{"compound": "electron-induced fragmentation of a free Fe(NO) molecule into a singly charged iron cation, neutral NO and 2 outgoing electrons", "method": "B2GP-PLYP-D3(BJ)//ωB97X-D3(BJ)", "remark": "not checked against measurements; a ground state's spin is unsure", "thermochemical threshold energy at 0 K [eV]": 8.43}
{"compound": "gaseous Se(SiMe3)2", "system": "name: bis(trimethylsilyl)selenium", "method": "B2GP-PLYP-D3(BJ)//ωB97X-D3(BJ)", "remark": "not checked against measurements", "vertical ionization energy [eV]": 8.24, "adiabatic ionization energy [eV]": 7.85}
{"compound": "glassy InGaZnO4", "system": "In atom (with a share of the trapped electrons; neighbours O at 2.20, 2.26, 2.30 and 2.33 Å; nearest metal Zn at 2.67 Å; 1.78 Å from the defect) at an O vacancy holding one H (charge -1; as H on metal; the missing O was bonded to 1 In, 1 Ga and 1 Zn; nearest metals In at 1.8 Å, Zn at 1.9 Å, Ga at 2.1 Å, In at 2.7 Å and In at 3.5 Å)", "method": "HSE06 ΔSCF on r2SCAN geometries", "remark": "not checked against measurements; a learned potential made the glass; it may ionize in a larger cell; metals trap two of the electrons, and in HSE06 such forms are almost never as stable as charge +1; without the cell's charged background, about 0.2 eV higher per unit of positive charge", "core-level In 3d binding-energy shift (relative to its element's mean in the defect-free film) [eV]": -0.38}
{"compound": "the gas-phase dissociative ionization e⁻ + GeMe3(NC4H8) → GeMe2(NC4H8) + CH3⁺ + 2 e⁻", "system": "ligand: pyrrolidino", "method": "ωB97M-V//ωB97X-D3(BJ)", "remark": "not checked against measurements", "thermochemical threshold energy at 0 K [eV]": 13.05}